r²SCAN gives FePd6Cu5 intermetallic in Cmmm, no. 65 an elastic constant (C11) of 285 GPa, an elastic constant (C12) of 75.2 GPa, an elastic constant (C13) of 165 GPa, an elastic constant (C22) of 288 GPa, an elastic constant (C23) of 164 GPa and an elastic constant (C33) of 198 GPa.